Simulation summary

formula, method, shortest interatomic distance across the interface [Å], dipole potential step across the interface [eV]
rutile IrO2(101)/cubic CsAu(110) stack, r2SCAN+rVV10, 2.64, 2.81